{"compound": "surface reaction C2H4* + O* ⟶ CH2CH* + OH* on the Rh(211) slab", "method": "RPBE//rev-vdW-DF2", "barrier height from the separately adsorbed reactants [eV]": 1.58}
{"compound": "surface reaction N2H4* + O* ⟶ NH2NH* + OH* on the Mo(321) slab", "method": "RPBE//rev-vdW-DF2", "remark": "the barrier may be too low, as DFT didn't follow the whole path", "barrier height from the separately adsorbed reactants [eV]": 0.52}
{"compound": "surface reaction CH3C(C)C(CH3)O* + O* ⟶ CH3C(C)C(CH2)O* + OH* on the Ru(0001) slab", "method": "rev-vdW-DF2", "remark": "this method missed its lab check; the barrier may be too low, as DFT didn't follow the whole path", "barrier height from the separately adsorbed reactants [eV]": 1.25}
{"compound": "the reaction Ir(CH2CHCH2)3* + O* → Ir(CH2CHCH2)2* + CH2CH(CH2)O* on Ir(111)", "method": "rev-vdW-DF2", "remark": "this method missed its lab check; only an estimate, as no saddle converged", "barrier height from the separately adsorbed reactants [eV]": 0.50}